Calculated properties

Formula, Symmetry, Theory, Remark, Result
In2AlAs2P, Cm, HLE17, -, hole effective mass (harmonic mean over directions) 0.172 m₀
Li5PO, P4/mmm, PBEsol+D3(BJ), -, hole effective mass (harmonic mean over directions) 0.382 m₀
MgZn5S4Se2, P3m1, optPBE-vdW, -, hole effective mass (harmonic mean over directions) 0.421 m₀; Hill shear modulus 26.98 GPa; Young's modulus E in the Hill approximation 70.58 GPa; second-order elastic constant C11 99.46 GPa; second-order elastic constant C12 45.89 GPa
CsAgTe, P4/nmm, DFT (PBEsol), -, hole effective mass (harmonic mean over directions) 0.470 m₀
Al4NP2As, Cm, N12, -, hole effective mass (harmonic mean over directions) 0.472 m₀
B4P2AsSb, P-4m2, MGGAC, -, hole effective mass (harmonic mean over directions) 0.264 m₀
LiYTe2, P3m1, DFT (r2SCAN), -, hole effective mass (harmonic mean over directions) 0.385 m₀
RbAgSb2S4, C2, DFT (r2SCAN), -, hole effective mass (harmonic mean over directions) 0.601 m₀
SnZn3Se2Te2, Amm2, vdW-DF3-opt1, -, hole effective mass (harmonic mean over directions) 0.424 m₀
NaBaAs, F-43m, PBEsol+D3(BJ), -, hole effective mass (harmonic mean over directions) 1.221 m₀; Hill shear modulus 11.88 GPa; Young's modulus E in the Hill approximation 31.62 GPa; second-order elastic constant C11 55.82 GPa; second-order elastic constant C12 18.79 GPa
Ag3TlTiS4, P-43m, vdW-DF-cx, -, hole effective mass (harmonic mean over directions) 0.701 m₀
ordered In0.125Sc0.125Al0.75N, P3m1, WC, -, hole effective mass (harmonic mean over directions) 0.829 m₀
Rb2PdO2, Cmc2_1, DFT (PBEsol), -, hole effective mass (harmonic mean over directions) 2.069 m₀; Hill shear modulus 17.39 GPa; Young's modulus E in the Hill approximation 47.30 GPa; polycrystalline Poisson's ratio ν (Hill average) 0.360; polycrystalline longitudinal sound velocity 3.726 km/s
ordered Ac2Se1.5S0.5Te, Cm, DFT (PBEsol), -, hole effective mass (harmonic mean over directions) 0.410 m₀; Hill shear modulus 19.42 GPa; Young's modulus E in the Hill approximation 51.48 GPa; highest Gamma-point phonon wavenumber of the calculated cell 228.3 cm-1; enthalpy of mixing ΔH_mix from the P-3m1 end members Ac2S2Te and Ac2Se2Te 5.911 meV atom⁻¹; polycrystalline Poisson's ratio ν (Hill average) 0.326
SrCaNCl, P-3m1, DFT (r2SCAN), doubtful, hole effective mass (harmonic mean over directions) 4.585 m₀
ordered Al0.6Ga0.4As, R3m, DFT (r2SCAN), -, hole effective mass (harmonic mean over directions) 0.198 m₀; Hill shear modulus 45.93 GPa; Young's modulus E in the Hill approximation 114.3 GPa; second-order elastic constant C11 144.2 GPa; second-order elastic constant C12 44.29 GPa
Cs2RbMg3H9, R-3m, r2SCAN+SOC, -, hole effective mass (harmonic mean over directions) 1.177 m₀; enthalpy of mixing ΔH_mix from the R-3m end members CsMgH3 and RbMgH3 0.676 meV atom⁻¹
BaPbHf2O6, Imm2, DFT-LDA, -, hole effective mass (harmonic mean over directions) 1.090 m₀
Ge3PO4F3, P1, DFT (PBEsol), doubtful, hole effective mass (harmonic mean over directions) 2.262 m₀
ordered Hf0.25Zr0.75O2, C222, WC, doubtful, hole effective mass (harmonic mean over directions) 1.775 m₀
ZnGePSb, Cc, mTASK, -, hole effective mass (harmonic mean over directions) 0.154 m₀
CaAg2Se2, I4/mmm, MS0, doubtful, hole effective mass (harmonic mean over directions) 0.371 m₀
BaGa2S2Se2, Cccm, DFT (PBEsol), -, hole effective mass (harmonic mean over directions) 0.620 m₀; Hill shear modulus 18.18 GPa; Young's modulus E in the Hill approximation 46.00 GPa; polycrystalline Poisson's ratio ν (Hill average) 0.265; polycrystalline longitudinal sound velocity 3.579 km/s
InAlS2, C2/c, SG4, doubtful: the gap is so narrow that the bands may be inverted, hole effective mass (harmonic mean over directions) 0.471 m₀
Rb2InSbTe4, P2/m, MGGAC, -, hole effective mass (harmonic mean over directions) 0.856 m₀
K2TeCl4, I4/mmm, DFT-LDA, -, hole effective mass (harmonic mean over directions) 1.947 m₀; Hill shear modulus 9.67 GPa; Young's modulus E in the Hill approximation 24.63 GPa; second-order elastic constant C11 42.77 GPa; second-order elastic constant C12 12.58 GPa
Li2BaZrO4, I-42m, DFT (PBEsol), -, hole effective mass (harmonic mean over directions) 1.485 m₀; Hill shear modulus 28.20 GPa; Young's modulus E in the Hill approximation 75.03 GPa; second-order elastic constant C11 146.3 GPa; second-order elastic constant C12 55.04 GPa
RbOsF6, R-3m, HSE12, doubtful, hole effective mass (harmonic mean over directions) 6.767 m₀
Ga6Si5, R-3c, DFT (PBEsol), doubtful: the gap is so narrow that the bands may be inverted, hole effective mass (harmonic mean over directions) 0.188 m₀
Hg2TiSe2S2, Fmm2, DFT (r2SCAN), -, hole effective mass (harmonic mean over directions) 0.624 m₀
ordered In0.5Ga0.5BN2, I-42m, DFT (r2SCAN), -, hole effective mass (harmonic mean over directions) 0.482 m₀
CsTlBa2Br6, R3, r2SCAN-L, doubtful, hole effective mass (harmonic mean over directions) 7.417 m₀